First-principles data

| formula | symmetry | system | method | remark | result |
|---|---|---|---|---|---|
| triclinic Ti3O5(SeO3) | P1 | p-type conduction | r²SCAN + spin-orbit coupling | - | thermopower at room temperature for a doping level of 1e+18 cm⁻³ 697 μV/K; thermopower at room temperature for a doping level of 1e+19 cm⁻³ 499 μV/K; thermopower at room temperature for a doping level of 1e+20 cm⁻³ 304 μV/K; thermopower at room temperature for a doping level of 1e+21 cm⁻³ 123 μV/K |
| YAg3P2S8 | C2/c | electrons | r²SCAN + spin-orbit coupling | - | thermopower at room temperature for a doping level of 1e+18 cm⁻³ -551 μV/K; thermopower at room temperature for a doping level of 1e+19 cm⁻³ -355 μV/K; thermopower at room temperature for a doping level of 1e+20 cm⁻³ -182 μV/K; thermopower at room temperature for a doping level of 1e+21 cm⁻³ -63 μV/K |
| tetragonal Li3CuO3 | P4_2/mnm | electrons in the conduction band | HSE06 + spin-orbit coupling | - | thermopower at room temperature for a doping level of 1e+18 cm⁻³ -629 μV/K; thermopower at room temperature for a doping level of 1e+19 cm⁻³ -431 μV/K; thermopower at room temperature for a doping level of 1e+20 cm⁻³ -240 μV/K; thermopower at room temperature for a doping level of 1e+21 cm⁻³ -89 μV/K |
| LiInRh4O8 | F-43m | holes | r²SCAN + spin-orbit coupling | The undoped crystal's own electrons and holes change the coefficient by 10 μV/K or more up to 10¹⁸ per cm³ at 600 K and up to 10²⁰ at 900 K, and the second set's often at heavier doping and lower temperature too. Those values, of which some even have their sign reversed, hang on the gap, and on giving electrons and holes the same relaxation time. r2SCAN usually makes a gap too narrow. HSE06 gives these bands a gap of 2.36 eV | thermopower at room temperature for a doping level of 1e+18 cm⁻³ 773 μV/K; thermopower at room temperature for a doping level of 1e+19 cm⁻³ 575 μV/K; thermopower at room temperature for a doping level of 1e+20 cm⁻³ 377 μV/K; thermopower at room temperature for a doping level of 1e+21 cm⁻³ 189 μV/K |
| LiTiO(PO4) | Pnma | electrons | r²SCAN + spin-orbit coupling | The electrons are so heavy that they may hop rather than move in bands, which the calculation assumes | thermopower at room temperature for a doping level of 1e+18 cm⁻³ -799 μV/K; thermopower at room temperature for a doping level of 1e+19 cm⁻³ -600 μV/K; thermopower at room temperature for a doping level of 1e+20 cm⁻³ -402 μV/K; thermopower at room temperature for a doping level of 1e+21 cm⁻³ -203 μV/K |
| monoclinic InAs3O9 | Cc | p-type conduction | HSE06 + spin-orbit coupling | - | thermopower at room temperature for a doping level of 1e+18 cm⁻³ 650 μV/K; thermopower at room temperature for a doping level of 1e+19 cm⁻³ 452 μV/K; thermopower at room temperature for a doping level of 1e+20 cm⁻³ 260 μV/K; thermopower at room temperature for a doping level of 1e+21 cm⁻³ 94 μV/K |
| tetragonal CuBO2 | I-42d | p-type conduction | HSE06 + spin-orbit coupling | The holes are so heavy that they may hop rather than move in bands, which the calculation assumes | thermopower at room temperature for a doping level of 1e+18 cm⁻³ 817 μV/K; thermopower at room temperature for a doping level of 1e+19 cm⁻³ 618 μV/K; thermopower at room temperature for a doping level of 1e+20 cm⁻³ 421 μV/K; thermopower at room temperature for a doping level of 1e+21 cm⁻³ 234 μV/K |
| MgGeF6 | R-3 | electrons | HSE06 + spin-orbit coupling | - | thermopower at room temperature for a doping level of 1e+18 cm⁻³ -433 μV/K; thermopower at room temperature for a doping level of 1e+19 cm⁻³ -240 μV/K; thermopower at room temperature for a doping level of 1e+20 cm⁻³ -84 μV/K |